Q: What does r²SCAN give for hexagonal Fe1 Ga2 Ta3 Zr3 (space group P-62m)?
A: The mean Bader basin volume (Zr) is 15.2 Å³, the mean Bader basin volume (Ta) is 19.5 Å³, the mean Bader basin volume (Fe) is 16.8 Å³ and the mean Bader basin volume (Ga) is 21.2 Å³.

Task: estimate the r²SCAN result for tetragonal Ga5 Ni1 Sc2 (space group I4/mmm).
Answer: mean Bader basin volume (Sc) 10.8 Å³, mean Bader basin volume (Ni) 16.5 Å³ and mean Bader basin volume (Ga) 17.9 Å³

Q: What does r²SCAN give for Sc6AsP2S3 (space group C2/m)?
A: The mean Bader basin volume (Sc) is 10.7 Å³, the mean Bader basin volume (As) is 28.2 Å³, the mean Bader basin volume (P) is 26.8 Å³ and the mean Bader basin volume (S) is 25.7 Å³.

Q: What does r²SCAN+U give for Cu3Fe4(PO4)6 (space group P-1)?
A: The mean Bader basin volume (Cu) is 10.0 Å³, the mean Bader basin volume (Fe) is 7.6 Å³, the mean Bader basin volume (P) is 2.8 Å³ and the mean Bader basin volume (O) is 13.6 Å³.

Task: estimate the r²SCAN result for CaIn6Sn2 (space group P-3m1).
Answer: mean Bader basin volume (Ca) 15.6 Å³, mean Bader basin volume (In) 26.8 Å³ and mean Bader basin volume (Sn) 32.0 Å³

Task: estimate the r²SCAN result for tetragonal Ge12 In1 Ni4 Yb7 (space group P4/m).
Answer: mean Bader basin volume (Yb) 15.8 Å³, mean Bader basin volume (Ni) 14.2 Å³, mean Bader basin volume (In) 26.9 Å³ and mean Bader basin volume (Ge) 21.1 Å³

Q: What does r²SCAN+rVV10 give for rhombohedral Fe1 I12 Tb7 (space group R-3)?
A: The mean Bader basin volume (Tb) is 19.2 Å³, the mean Bader basin volume (Fe) is 29.5 Å³ and the mean Bader basin volume (I) is 46.8 Å³.

Q: What does r²SCAN give for orthorhombic Al1 Ga3 Y4 (space group Pmm2)?
A: The mean Bader basin volume (Y) is 18.2 Å³, the mean Bader basin volume (Ga) is 31.2 Å³ and the mean Bader basin volume (Al) is 27.6 Å³.